r2SCAN predicts that CoSi (P2₁3) (B20 structure, in shear on (001) along [110], other stresses relaxed) has a d(Co–Co) (most elongated Co–Co bond, shear strain γ = 17.5%) of 3.046 angstrom, a d(Co–Co) (most elongated Co–Co bond, shear strain γ = 21%) of 3.125 angstrom and a d(Co–Co) (most elongated Co–Co bond, shear strain γ = 24.5%) of 3.245 angstrom.